Computed values

crystal, space group, case, method, remark, result
AgZr6Sn, P-6m2, -, DFT (PBEsol), doubtful, e-ph resistivity at 300 K (I ∥ ab) 134.5 μΩ cm; c-axis resistivity due to electron-phonon scattering at 300 K 183.3 μΩ cm; electron-phonon coupling strength λ 0.787; average distance an electron travels between collisions at 300 K 1.454 nm
tetragonal RbPN2, "I4/mcm, #140", -, DFT (r2SCAN), -, computed VBM–CBM gap 1.69 eV
hexagonal KInO2, "P63/mmc, #194", "biaxial ε∥ = +2%, (11-20) plane", r2SCAN+D4, without LO-TO splitting, top zone-centre optical mode 509 1/cm
tetragonal CaCo2SiSb, "I4mm, #107", -, MACE-MPA-0 (machine-learned potential), -, bulk modulus 81 GPa
rhombohedral La2AsBi, "R-3m, #166", -, MS-PBEl, -, DOS within ~0.2 eV of EF 0.146 states/eV per atom
trigonal InGaSSe, "P3m1, #156", "biaxial ε∥ = +1.5%, (0001) plane", PET-OMAD-S+D3(BJ) (machine-learned potential), -, "strain energy 3.271 meV per atom; average in-plane normal stress (+ tensile, − compressive) 1.465 GPa"
Mg2CdZnO4, P-4m2, +1% biaxial strain in the (001) plane, DFT (r2SCAN), -, "strain energy 0.460 meV per atom; average in-plane normal stress (+ tensile, − compressive) 0.761 GPa"
trigonal TiTaHfRu3, "P3m1, #156", same cell size and shape as TiTaNbRu3, DFT (r2SCAN), -, c-axis resistivity scaling figure of merit (ρ0λ) 12.78 10⁻¹⁶ Ω m²
orthorhombic Ga4NP2As, "Pmm2, #25", same cell size and shape as Al4NP2As, r2SCAN+rVV10+SOC, -, computed smallest direct gap 0.637 eV
trigonal Ga3AlP2Sb2, "P3m1, #156", -, hybrid DFT (HSE06), doubtful, computed smallest direct gap 0.249 eV
tetragonal La2PtSe, "P4/mmm, #123", -, MACE-MPA-0 (machine-learned potential), -, single-crystal elastic constant C44 18.66 GPa; Poisson's ratio νH in the Hill approximation 0.333; longitudinal sound velocity vl (polycrystalline) 3.480 km s⁻¹; polycrystalline shear wave velocity 1.741 km s⁻¹; elastic Debye temperature θD 190.9 K
orthorhombic SrCaRu2P2, "Imma, #74", -, DFT (PBEsol), -, DOS within ~0.4 eV of EF 0.557 states/eV per atom; G_VRH 36.06 GPa; VRH Young's modulus 84.04 GPa; highest phonon frequency at q = 0 for the cell used in the calculation 385.5 1/cm; Poisson's ratio νH in the Hill approximation 0.165; longitudinal sound velocity vl (polycrystalline) 4.262 km s⁻¹
monoclinic Rb3BAs2, "C2/c, #15", under an applied pressure of 1.5 GPa, PBEsol0, -, lowest q = 0 optical phonon frequency ν_opt (minus sign if imaginary) 47.80 1/cm
orthorhombic Tl3GaO4Cl4, "Fmm2, #42", -, rVV10, -, bulk modulus 32 GPa
HfTiSe4, P2/m, +2% biaxial strain in the (100) plane, rVV10, -, lowest q = 0 optical phonon frequency ν_opt (minus sign if imaginary) -79.88 1/cm
AuF2, Cmce, -, rVV10, -, V/N 15.7 A^3/atom
hexagonal TiRu2, "P-6m2, #187", same cell size and shape as MoRu2, DFT (LDA), -, DOS within ~0.2 eV of EF 1.101 states/eV per atom
cubic V2WMo, "Fm-3m, #225", -, HSEsol, -, lowest q = 0 optical phonon frequency ν_opt (minus sign if imaginary) 190.7 1/cm
cubic CsRbV2N4, "F-43m, #216", -, SevenNet-0 (machine-learned potential), -, ΔEf -0.80 eV per atom
SrScNiAs2, I-4m2, -, DFT (PBEsol), without LO-TO splitting, top zone-centre optical mode 311 1/cm
rock-salt ZnTe, -, -, DFT (PBEsol), -, DOS within ~0.2 eV of EF 0.512 states/eV per atom; average Fermi velocity 6.630 10⁵ m/s
monoclinic CsRbNa2BrCl3, "Cm, #8", -, PET-MAD-S 1.6 (machine-learned potential), without LO-TO splitting, top zone-centre optical mode 190 1/cm
Ni4Sn5Ge3, P-43m, +2.4% uniaxial strain along [001], optB86b-vdW, -, strain energy 4.149 meV per atom; axial stress under uniaxial loading (tensile positive) 2.983 GPa
orthorhombic Ba2MgCdGa6, "C222, #21", -, WC, -, DOS within ~0.4 eV of EF 0.355 states/eV per atom